## Si: silicon with 2 B added and 3 Si removed, structure 276f26
PBEsol results
energy from the start: 0.04 eV